At the DLPNO-CCSD(T)/CBS//B3LYP-D4 plus ωB97M-V/SMD solvation level, the aqueous cleavage of the Si-F bond of Si(OSiH3)(OH)2-F (a cluster model of fluorinated SiO2) by OH⁻ (3 additional explicit waters, etchant concentration 1 mol/L, associative mechanism, alternative to the lowest-energy path located) (remark: this method missed its lab check) shows a largest free energy barrier at 25 °C measured from the reactants or any preceding minimum of 65.3 kJ mol⁻¹.